First-principles data

monoclinic AgCuLa$_{2}$Ca$_{2}$P$_{4}$ [Cm] by r2SCAN -> mean distance from the Ca site to its 4 nearest neighbours 2.833 Å